DFT results

We ran hybrid DFT (HSE06) on FeSc2TaS6 (P-31m) and found that its V/N is 20.3 Å³/atom. We ran DFT (r2SCAN) on a (001) slab of NbO(AsO4) (P4/n) and found that its surface formation energy is 0.40 J m⁻². When Sn2GeAs4 (P-421m) (spin-restricted) is calculated with r2SCAN+rVV10, the V/N is 23.8 Å³/atom. When K5NaHg3PbSn2 (Amm2) is calculated with HSE06 with spin-orbit coupling, the ΔEg (smallest vertical gap minus band gap, HSE06 with SOC) is 0.23 eV, the HSE06 energy gap without minus with spin-orbit interaction is -0.06 eV and the HSE06 band gap without SOC is 0.10 eV. We ran DFT (r2SCAN) on Ir2PdGe (P21/m) and found that its ρ_calc is 15.99 g/cm^3, its decomposition energy (negative if stable) is 84 meV per atom, its cohesive energy of the solid is 5.75 eV per atom and its DOS(EF) is 0.52 per eV per atom. We ran DFT (r2SCAN) on FeCuSb (R3m) and found that its ΔEf is 0.22 eV per atom. When CaAgSb (Pnma) is calculated with r2SCAN+rVV10, the net spin moment is 0.00 μ_B/atom. When NiInO3 (Ibca) is calculated with r2SCAN+U, the net spin moment is 0.20 μ_B/atom. When La2CuTi2O8 (Cmmm) is calculated with hybrid DFT (HSE06), the V/N is 11.8 Å³/atom. When Pr2Cd6O8(O2) (C2/m) is calculated with DFT (r2SCAN), the ρ_calc is 7.25 g/cm^3 and the decomposition energy (negative if stable) is 135 meV per atom. We ran DFT (r2SCAN) on Ta6MnCo9Si2 (P-3m1) and found that its largest local moment is 2.36 Bohr magnetons, its μ_0M_s is 0.02 T, its spin polarization ratio at the Fermi energy (absolute value) is 36 % and its energy of the lowest non-ferromagnetic order relative to the ferromagnetic state is 8 meV per magnetic atom. We ran B3LYP on Dy2Ti2O7 (C2/m) and found that its ΔEf is -3.70 eV per atom.